Calculated properties

a shorted capacitor of tetragonal (P4mm) PbTiO3 (001) between Ir-ended IrAl(001) electrodes, 17 cation planes thick, ending in TiO2, CsCl-type IrAl strained to fit the film, abrupt single-domain model / r²SCAN+rVV10 (remark: not checked against measurements; the electrode is strained by up to 8.3%) / out-of-plane strain in the film's middle (relative to the bulk at the same in-plane lattice) -1.6 %
gas-phase reaction BI2 → BI + I / a collision-limit estimate on ωB97M-V//PBE0-D3(BJ) (remark: not checked against measurements) / log10 of an upper bound on the high-pressure rate constant in s⁻¹ (200 °C) -5.7 / log10 of an upper bound on the high-pressure rate constant in s⁻¹ (300 °C) -2.1 / log10 of an upper bound on the high-pressure rate constant in s⁻¹ (400 °C) 0.4
mixed H/Cl-terminated Si(100)-(2×1), made from the one-H-per-dimer-atom surface by replacing 6.8 H per nm² with Cl, 1.18 nm² surface cell / HSE06//r²SCAN+rVV10 (remark: r2SCAN+rVV10 missed its lab check on level shifts) / shift of the vacuum level from the unmodified surface (against the potential deep in the slab) 1.16 eV
the gas-phase dissociative electron attachment e⁻ + Se(OH)(OEt) → Se(OEt)⁻ + OH / ωB97M-V//ωB97X-D3(BJ) (remark: not checked against measurements) / thermochemical threshold energy at 0 K 1.02 eV
As(OEt)3 adsorbed on α-cristobalite SiO2(101) with 4.9 single silanols per nm², coverage 0.61 per nm², intact / HSE06-D3//r²SCAN+rVV10 (remark: the same calculation in r2SCAN+rVV10 missed its lab check) / adsorption energy (negative if bound) -1.19 eV
gas-phase reaction Bi(tBu)3 → Bi(tBu)2 + tBu / a collision-limit estimate on ωB97M(2)//PBE0-D3(BJ) (remark: not checked against measurements) / log10 of an upper bound on the high-pressure rate constant in s⁻¹ (200 °C) 1.7 / log10 of an upper bound on the high-pressure rate constant in s⁻¹ (300 °C) 5.0 / log10 of an upper bound on the high-pressure rate constant in s⁻¹ (400 °C) 7.4
free-standing (111) slab of polar orthorhombic (Pca21) HfO$_2$ with 5 cation layers, polar axis ∥ c, 1 (3 O → 2 N)/45 Å² per face / r²SCAN+rVV10 (remark: not checked against measurements) / mean cation Bader charge in cation layer 1 (counted from the polarization's positive face) 2.57 e / mean cation Bader charge in cation layer 2 (counted from the polarization's positive face) 2.60 e / mean cation Bader charge in cation layer 3 (counted from the polarization's positive face) 2.66 e / mean cation Bader charge in cation layer 4 (counted from the polarization's positive face) 2.64 e / mean cation Bader charge in cation layer 5 (counted from the polarization's positive face) 2.55 e
O-transfer step from adsorbed WOI to the W(110) surface, WOI* → WI* + O* / RPBE//rev-vdW-DF2 (remark: this method puts whole depositions too far uphill; a pose with a barely broken bond is lower) / reaction energy (each species adsorbed separately) 0.10 eV
4H-carborundum in P6$_3$mc, nitrogen–oxygen complex ($\mathrm{N_{C}}$–$\mathrm{O_{i}}$), 4H phase, q = +1, C lattice site with 4 C–Si distances of 1.88–1.90 Å / r2SCAN meta-GGA (remark: such values missed their lab check) / initial-state C 1s binding-energy shift from the perfect crystal (one atom 2.5 Å from the defect's centre) 1.35 eV / initial-state C 1s binding-energy shift from the perfect crystal (mean over 2 atoms 2.7 Å from the defect's centre) 0.54 eV / initial-state C 1s binding-energy shift from the perfect crystal (mean over 2 atoms 2.8 Å from the defect's centre) 0.44 eV / initial-state C 1s binding-energy shift from the perfect crystal (mean over 2 atoms 3.2 Å from the defect's centre) 0.56 eV / initial-state C 1s binding-energy shift from the perfect crystal (mean over 2 atoms 3.6 Å from the defect's centre) 0.45 eV
Ge-doped GaAs (F-43m, 8.1×10²⁰ cm⁻³, 3.7% of As sites substituted), neutral dopants on a regular lattice, r2SCAN cell of the dopant-free crystal, SOC off / r2SCAN meta-GGA (remark: not checked against measurements) / shift of the valence band edge on doping (aligned at the host's cores) 0.157 eV / spectral weight kept by the valence band edge 90 % / share of the valence band edge on Ge 8.5 % / shift of the conduction band edge on doping (aligned at the host's cores) 0.074 eV / spectral weight kept by the conduction band edge 96 % / share of the conduction band edge on Ge 0.8 %
clean TiN(100) slab, F atom (bonded to Ti of the surface) of the adsorbed product of the step MoF6 → MoF5* + F*, adsorption density 0.86 nm⁻² / RPBE ΔSCF on r²SCAN+rVV10 geometries (remark: not checked against measurements; the program warned about the relaxation's electronic state; may be in another magnetic state; the product may have lower forms) / core-level F 1s binding-energy shift (relative to F bonded to Mo in gaseous MoF6, after adding the adsorbate-free surface's work function) -6.79 eV
CuAu-I ordered GaInAs$_2$ in P-4m2, gallium vacancy, In and Ga in alternate (001) planes (the real alloy is mostly random), charge -3, atom: Ga with 4 As at 2.42 to 2.52 Å, 4.1 Å from the defect / r2SCAN meta-GGA / Bader charge of Ga (ground state) 0.63 e / change in the Bader charge of Ga (from the perfect crystal) -0.05 e
cyclic fragment cyclo[CH$_2$CH$_2$CH$_2$CH$_2$CH$_2$] on the Si-terminated PtSi(011) slab (cell axes b < a < c) / rev-vdW-DF2 (remark: this method missed its lab check) / adsorption energy (negative if bound) -0.43 eV / formation energy (against CH4(g) and H2(g)) 3.03 eV
aqueous reaction H3PO4 + H4O7Si4 (SMILES O[Si]12O[SiH]3O[SiH](O[SiH](O3)O1)O2) → H2O + H5O10PSi4 (SMILES O=P(O)(O)O[Si]12O[SiH]3O[SiH](O[SiH](O3)O1)O2), 1 mol dm⁻³ in pure water, undissociated forms, no explicit solvent / PBE0-D3(BJ)/SMD//B3LYP-D4 (remark: checked against only a few measurements) / Gibbs energy of reaction at 25 °C 16.6 kJ/mol
the gas-phase reaction Al(CH2CHCH2)(C2H5)2 → AlH(CH2CHCH2)(C2H5) + C2H4 / r²SCAN-D4//PBE0-D3(BJ) (remark: the same calculation in ωB97M-V missed its lab check) / reaction enthalpy at 298 K 124.3 kJ/mol
gas-phase dissociative ionization e⁻ + 1-C6H12 → CH2CHCH2CH2CH2 + CH3⁺ + 2 e⁻, parent molecule: 1-hexene / PBE0-D3(BJ)//ωB97X-D3(BJ) / thermochemical threshold energy at 0 K 13.66 eV
gas-phase dissociative ionization e⁻ + GaH2(OEt) → GaH2⁺ + OEt + 2 e⁻ / ωB97M-V//ωB97X-D3(BJ) (remark: not checked against measurements; a structure keeps a stray imaginary mode) / thermochemical threshold energy at 0 K 10.89 eV
a-InGaZnO (In:Ga:Zn = 5:1:6), O atom (bonded to 4 Zn; 3.03 Å from the defect) at interstitial H (charge -1; as H on metal; nearest metals Ga at 1.6 Å, Ga at 2.4 Å, Zn at 2.4 Å, Zn at 2.9 Å and In at 3.2 Å) / r2SCAN meta-GGA (remark: such values missed their lab check; a learned potential made the glass; usually not the lowest form at this charge) / quadrupole coupling C_Q of ¹⁷O 4.70 MHz / field-gradient asymmetry η 0.46
near-interface N vacancy in SiO$_2$/Si$_3$N$_4$, in a-Si$_3$N$_4$ 4.6 Å from interface 1, at a site bound to 3 Si, Fermi energy at the a-Si$_3$N$_4$ valence-band edge, against the isolated N$_2$ molecule / HISS (remark: one site in one model; not checked against measurements) / formation energy (charge 0) 4.15 eV / formation energy (charge -1) 7.81 eV / formation energy (charge -2) 12.32 eV
a-InGaZnO (In:Ga:Zn = 2:1:3), O atom (bonded to 2 In and 1 Ga; 3.31 Å from the defect) at interstitial H (charge -1; as a hydroxyl; nearest metals Zn at 2.4 Å, Zn at 2.5 Å, In at 2.6 Å, In at 2.6 Å and In at 2.7 Å) / LAK on r²SCAN geometries (remark: such values missed their lab check; a learned potential made the glass; metals trap two of the electrons, and in HSE06 such forms are almost never as stable as charge +1; includes a lasting rearrangement of the glass) / quadrupole coupling C_Q of ¹⁷O 4.33 MHz
NiAl (nickel monoaluminide) in Pm-3m, pair of off-center substitutional C atoms on Ni sites, CsCl-type, supercell with 108 lattice sites / r2SCAN meta-GGA (remark: not checked against measurements; the lone C has another site of nearly the same energy; may include binding to the vacancy beside C; the two sharing one site, which wasn't tried, may be lower; only an order of magnitude, with no vibrational entropy) / log10 of the equilibrium pairing constant (the pairs' concentration over the product of the lone atoms', all per host atom, in dilute solution at 100 °C) 20.7 / log10 of the equilibrium pairing constant (the pairs' concentration over the product of the lone atoms', all per host atom, in dilute solution at 400 °C) 11.5
Ta$_2$C (ditantalum carbide) in P-3m1, tantalum vacancy migration, diffusion of a constituent element / RPBE on r²SCAN geometries (remark: not checked against measurements; activation energies built on it missed their lab check) / migration barrier (within the (001) plane) 3.01 eV / upper bound on the migration barrier (in all three dimensions) 5.66 eV
freestanding (101)-oriented tetragonal Hf$_{0.5}$Zr$_{0.5}$O$_2$ (P42/nmc) thin film with a thickness of 5 cation layers, indices based on a 3.6 × 3.6 × 5.2 Å unit cell, alternating Hf/Zr layers, 1 extra O (peroxo) per 45 Å² on each side / one-shot HSE06 on r²SCAN+rVV10 orbitals and geometries (remark: not checked against measurements) / surface energy (mean of both faces, relative to the crystal and free O2 at 0 K) 1.18 J/m2 / energy relative to the bulk monoclinic (P21/c) phase and free O2 at 0 K 458.9 meV per cation / energy of the crystal that it was cut from relative to the bulk monoclinic (P21/c) phase 125.9 meV per cation / energy change from the bare film (per O added as a peroxide, taking up O2, negative if favorable) 0.010 eV / change in ionisation energy from the bare film (from the bulk band edge, mean of both faces) 0.61 eV
a-TiO$_2$ with an OH site density of 4.1 sites/nm², reaction [C4H10O3P]* + Ru(tmm)(CO)3 → [C4H10O3P]Ru(tmm)(CO)2* + CO (Ru(tmm)(CO)3 = tricarbonyl(trimethylenemethane)ruthenium) at a full inhibitor layer of butylphosphonic acid (bound by BuPO3H2 + OH* → PC4H10O3* + H2O; 3.4 per nm²), less one molecule per cell,, surface cell area 1.46 nm², p = 10 Pa / transition-state theory on optB88-vdW//r²SCAN+rVV10 (remark: not checked against measurements; a lower path may exist; a spectator ligand has slipped on or left its metal; from a constrained structure, not a true saddle; one patch of a glass that a learned potential made; the constraint may raise the top; the reference layer relaxed to a lower form; the true top may be higher; with estimated vibrations) / log10 of the net rate per site in s⁻¹, ignoring competing reactions (150 °C) -14.6 / log10 of the net rate per site in s⁻¹, ignoring competing reactions (250 °C) -12.0 / log10 of the net rate per site in s⁻¹, ignoring competing reactions (350 °C) -10.2
loss of one H atom from adsorbed CH$_3$C(O)CHC(CH)O to the surface, forming CH$_3$C(O)CHC(C)O* and H*, on Si-terminated CoSi$_2$(111) / harmonic transition-state theory on r²SCAN+rVV10//rev-vdW-DF2 (remark: the same calculation in rev-vdW-DF2 missed its lab check on barriers; the surface itself rearranges) / log10 of the forward rate constant in s⁻¹ (200 °C) 2.4 / log10 of the forward rate constant in s⁻¹ (300 °C) 4.3 / log10 of the forward rate constant in s⁻¹ (400 °C) 5.7 / log10 of the backward rate constant in s⁻¹ (300 °C, per site at unit coverages) 4.9
a 5-layer stack of BN in Ab Bc Ca Ab Bc stacking, sites lettered from the bottom, anions in capitals / r²SCAN+rVV10 / lattice constant (fixed at the lone layer's) 2.498 Å / electrostatic potential step (vacuum above minus below) 488.2 mV / out-of-plane 2D polarization (positive upward) 4.323 pC/m
amorphous Si:H at 10 at.% H concentration (cell composition H$_{12}$Si$_{108}$), one CH4 molecule, at one cell's bottleneck, in a ring of 9 Si atoms, centred 1.64 Å from the nearest atom of the undisturbed glass, closest contact H to H 1.96 Å, at the transition state / r²SCAN+rVV10 (remark: a learned potential made the glass; bonds of the glass change; a lower path may be missing) / harmonic wavenumber of the guest with the glass held still (13th highest mode) 320 cm-1 / harmonic wavenumber of the guest with the glass held still (14th highest mode) 200 cm-1
wurtzite Zn$_{0.67}$Mg$_{0.33}$O with 2.08% uncompensated vacancies on the oxygen sublattice, zero pressure, one Zn$_{32}$Mg$_{16}$O$_{47}$ SQS, single-domain state / HSE06 hybrid DFT (remark: the same calculation in r2SCAN+rVV10 missed its lab check) / piezoelectric constant d33 12.0 pm/V / piezoelectric constant d31 -5.4 pm/V / piezoelectric constant d15 -8.2 pm/V / piezoelectric constant d33,f of a clamped film (along c) 6.59 pm/V
GaAs(110), with one OH on each top Ga and one H on each top As, etch step *Ga + *AsH2 + HF(g) → *Ga-F + AsH3(g) (HF turning AsH2 into AsH3; once the site has reacted with 1 HF), 1.35 nm² surface cell / RPBE//r²SCAN+rVV10 (remark: not checked against measurements; the surface is metastable, as it has a lower form) / adsorption energy before reaction (negative if bound) -0.54 eV
reaction TaCp(CO)3* → TaCp(CO)2* + CO* on Si-terminated TaSi2(10-12) / harmonic transition-state theory on RPBE//rev-vdW-DF2 (remark: the surface itself rearranges; the barrier may be far too high, as the path may not begin at the reactant's lowest pose; an earlier saddle may be higher) / log10 of the forward rate constant in s⁻¹ (200 °C) 8.2 / log10 of the forward rate constant in s⁻¹ (300 °C) 9.1 / log10 of the forward rate constant in s⁻¹ (400 °C) 9.8 / log10 of the backward rate constant in s⁻¹ (300 °C, per site at unit coverages) 2.8
oxidation by aqueous H$_2$O$_2$ of the Si–Si bond in silicon modeled as a SiH$_2$(OH)–SiF$_3$ cluster, multistep oxidation in 1 M etchant with 3 extra explicit solvent waters / ωB97M-V/C-PCM//B3LYP-D4 (remark: this method missed its lab check; the change with temperature is unreliable) / log10 of the Eyring rate per bond in s⁻¹ (80 °C, 1 mol/L of etchant) 2.8
amorphous Al2O3 with 7.2 OH per nm², reaction Hf(MeCp)2Me2 → Hf(MeCp)2Me* + Me* (Hf(MeCp)2Me2 = dimethylbis(methylcyclopentadienyl)hafnium), 2.22 nm² cell / ωB97M-V//r²SCAN+rVV10 (remark: not checked against measurements; one patch of a glass that a learned potential made; the slab has a lower form) / reaction energy (from the separated reactants to the adsorbed products, with the surface annealed) -0.55 eV